DFT results

PET-OMAD-S (machine-learned potential) gives orthorhombic germanium monoselenide (remark: doubtful: it includes the strain energy of another functional's geometry) an E$_{form}$ of -0.20 eV per atom. Experiment gives it a formation enthalpy of -50.3 kJ/mol (298.15 K, fluorine combustion calorimetry).